{"formula": "clean TiN (100) facet", "case": "reaction SiMe2(tBu)(NMe2) → SiMe2(tBu)* + NMe2* (SiMe2(tBu)(NMe2) = (tert-butyl)(dimethylamino)dimethylsilane), 1.16 nm² surface unit cell", "xc": "optB88-vdW//r2SCAN+rVV10", "remark": "r2SCAN+rVV10 missed its lab check on barriers", "activation energy E_a referenced to the adsorbed state [eV]": 1.61, "energy of the transition state with respect to the separated reactants [eV]": 0.55}
{"formula": "Co(CO)₃ adsorbed on the Si-terminated CoSi₂(111) surface pre-covered by 2.7 Co nm⁻²", "case": "1.12 nm² surface supercell", "xc": "rev-vdW-DF2", "minimum adsorbate–surface Co–Si distance [angstrom]": 2.15, "shortest bond from adsorbate Co to surface Co [angstrom]": 2.52, "minimum adsorbate–surface C–Co distance [angstrom]": 1.82, "d_Co–C of the adsorbed species [angstrom]": 1.99, "d_C–O of the adsorbed species [angstrom]": 1.17}